Calculated properties

According to DFT (PBEsol), L12 Ni<sub>3</sub>Ti (#221) has a K<sub>0</sub> of 214 GPa.